Computed values

Compound; System; Theory; Remark; Result
amorphous In-Ga-Zn oxide (In:Ga:Zn = 2:2:1); O atom (neighbours Ga at 1.83 Å (which has 4 O), In at 2.24 Å (6 O), In at 2.24 Å (6 O)), defect-free, quenched sample 2, 1 eV broadening, energy scale calibrated to ZnO's measured peak; LAK with a full core hole on r²SCAN geometries; "not checked against measurements; a learned potential made the glass"; "O K-edge absorption cross section at the 1st of 3 peaks 1.35 Mb; σ_abs at O K-edge peak 2 of 3 0.68 Mb; O K-edge NEXAFS cross section at the 3rd of 3 maxima 0.33 Mb"
amorphous InGaZnO4; "O atom (of a hydroxyl; neighbours Ga at 1.90 Å (which has 4 O), In at 2.17 Å (5 O); H at 0.981 Å; 0.98 Å from the defect) at interstitial H (charge +1; as a hydroxyl; nearest metals Ga at 2.5 Å, Ga at 2.6 Å, In at 2.6 Å, Ga at 2.9 Å and Zn at 3.1 Å), 1 eV broadening, energy scale calibrated to ZnO's measured peak"; r²SCAN with a full core hole; "not checked against measurements; a learned potential made the glass"; oxygen K-shell absorption cross-section σ at the spectrum's only peak 1.31 Mb
indium zinc oxide (amorphous, 1 In per 1 Zn); O atom (neighbours In at 2.08 Å (which has 5 O), In at 2.11 Å (5 O), In at 2.28 Å (6 O), In at 2.49 Å (6 O)), undefected host, quenched structure no. 1, broadening width 1 eV, energies corrected to reproduce the experimental peak in ZnO; LAK with a full core hole on r²SCAN geometries; "not checked against measurements; a learned potential made the glass"; "O K-edge absorption cross section at the 1st of 4 peaks 0.89 Mb; σ_abs at O K-edge peak 2 of 4 0.70 Mb; O K-edge NEXAFS cross section at the 3rd of 4 maxima 0.68 Mb; oxygen K-edge X-ray absorption cross section at peak 4 of 4 0.68 Mb"
amorphous InGaZnO_x (In/Ga/Zn molar ratio 2/1/2); O atom (neighbours Ga at 1.78 Å (which has 4 O), Ga at 1.91 Å (5 O), In at 2.15 Å (6 O)), undefected host, quenched structure no. 4, broadening width 1 eV, energies corrected to reproduce the experimental peak in ZnO; r²SCAN with a full core hole; "not checked against measurements; a learned potential made the glass"; "O K-edge absorption cross section at the 1st of 3 peaks 1.01 Mb; σ_abs at O K-edge peak 2 of 3 0.90 Mb; O K-edge NEXAFS cross section at the 3rd of 3 maxima 0.70 Mb"
amorphous InGaZnO_x (In/Ga/Zn molar ratio 5/1/6); O atom (neighbours Ga at 1.89 Å (which has 4 O), Zn at 2.04 Å (4 O), In at 2.13 Å (6 O), In at 2.44 Å (6 O)), undefected host, quenched structure no. 1, broadening width 1 eV, energies corrected to reproduce the experimental peak in ZnO; r²SCAN with half a core hole; "not checked against measurements; a learned potential made the glass"; "O K-edge absorption cross section at the 1st of 2 peaks 1.02 Mb; σ_abs at O K-edge peak 2 of 2 1.10 Mb"
indium gallium oxide (amorphous, 3 In per 1 Ga); "O atom (of a hydroxyl; neighbours In at 2.18 Å (which has 6 O), In at 2.21 Å (5 O), In at 2.24 Å (6 O); H at 0.988 Å; 0.99 Å from the defect) at interstitial H (charge +1; as a hydroxyl; nearest metals In at 2.5 Å, In at 2.6 Å, In at 2.8 Å, In at 2.9 Å and In at 2.9 Å), convolved with a 1 eV broadening function, energies calibrated on the observed peak of ZnO"; LAK with a full core hole on r²SCAN geometries; "not checked against measurements; a learned potential made the glass"; "O K-edge absorption cross section at the 1st of 2 peaks 1.15 Mb; σ_abs at O K-edge peak 2 of 2 1.09 Mb"